{"formula": "C9H5N", "sg": "P-1", "xc": "rVV10", "remark": "doubtful", "mean electron effective mass [electron masses]": 2.04}
{"formula": "O3 Se1", "sg": "Cmcm, No. 63", "xc": "HSE06+D3", "computed band gap [eV]": 4.27}
{"formula": "Li2 Mg1 Si1", "sg": "F-43m, No. 216", "xc": "TASK", "computed smallest direct gap [eV]": 3.054}
{"formula": "Br2 Cd1", "case": "two-dimensional structure", "xc": "BLYP", "remark": "without LO-TO splitting", "highest zone-center phonon frequency [cm⁻¹]": 161}
{"formula": "Zr2Au2C", "sg": "R-3m", "xc": "r²SCAN", "bulk modulus [GPa]": 141}
{"formula": "Na2LiCu3C6", "sg": "R32", "xc": "GGA-PBEsol", "formation energy [eV per atom]": 0.44}
{"formula": "Ru3Mo4", "sg": "I4/mmm", "xc": "MACE-MPA-0 (machine-learned potential)", "remark": "doubtful: it relaxed to a cell whose proportions differ from the given one's by over 8%", "formation energy [eV per atom]": 0.20}
{"formula": "Mg1 O5 V2", "sg": "Cmcm, No. 63", "case": "at a pressure of 12 GPa", "xc": "TASK", "largest spin moment on one atom [μB]": 1.119}
{"formula": "F1 O2 Se1 Tl1", "sg": "P21/m, No. 11", "case": "in the KSeO2F lattice", "xc": "r²SCAN", "hole mass (harmonic mean over directions) [m_e]": 1.606}
{"formula": "Cd2 Hf1 N4 Zr1", "sg": "P2/m, No. 10", "xc": "GGA-PBEsol", "mean distance from the Cd site to its 6 nearest neighbours [Å]": 2.447}
{"formula": "Nb1 W1", "sg": "Amm2, No. 38", "case": "uniaxial strain ε = +0.8% along [001]", "xc": "r²SCAN", "volume [Å³ per atom]": 16.8}
{"formula": "As1 Rh1 Th1", "sg": "P-43m, No. 215", "xc": "SevenNet-l3i5 (machine-learned potential)", "volume [Å³ per atom]": 23.1}
{"formula": "Hg1 Pb1 S1 Se1", "sg": "P3m1, No. 156", "xc": "HSE", "computed smallest direct gap [eV]": 1.331, "hole mass (harmonic mean over directions) [m_e]": 0.585}
{"formula": "Al4 Ge2 Ni1 Y2", "sg": "I4/mmm, No. 139", "case": "-3.6% biaxial strain parallel to (110)", "xc": "GGA-PBEsol", "volume [Å³ per atom]": 17.1}
{"formula": "Ba4 Fe1", "sg": "Pm-3m, No. 221", "xc": "HISS", "net magnetic moment [μB per atom]": 0.49}
{"formula": "PbCdF4", "sg": "P4/mmm", "case": "at 15 GPa", "xc": "GGA-PBEsol", "hole mass (harmonic mean over directions) [m_e]": 2.049}
{"formula": "ordered Mo0.5W0.5", "sg": "P4/nmm, No. 129", "xc": "GGA-PBEsol", "volume [Å³ per atom]": 15.5}
{"formula": "Al2NP", "sg": "R3m", "case": "at 2 GPa", "xc": "SCAN", "volume [Å³ per atom]": 14.7}
{"formula": "Cu1 Mo1 P2 Se6", "sg": "C2, No. 5", "xc": "PBEsol+DMFT", "computed band gap [eV]": 0.74}
{"formula": "Se8 Sn2 Ti1 W1", "sg": "C2/m, No. 12", "xc": "HSE", "remark": "doubtful: the average over energy may be far from the value at the Fermi level itself, and can even change the other way", "density of states within about 0.4 eV of the Fermi level [states/eV per atom]": 0.344}
{"formula": "Mn3N", "sg": "P6322", "case": "+0.8% biaxial strain in the (10-10) plane", "xc": "r²SCAN", "computed band gap [eV]": 0.00}
{"formula": "La1 Pd1", "sg": "Pnma, No. 62", "xc": "rVV10", "formation energy [eV per atom]": -0.83, "observed": "La1 Pd1 (Cmcm): formation enthalpy -150 kJ/mol, or -0.79 eV/atom (298 K, high temperature calorimetry)"}
{"formula": "La2 O6 Pb1 Sr1", "sg": "R-3, No. 148", "xc": "HSE", "volume [Å³ per atom]": 16.6}
{"formula": "AlGa4NP4", "sg": "P1", "xc": "HSE", "longest distance from P to its first shell of neighbours [Å]": 2.376}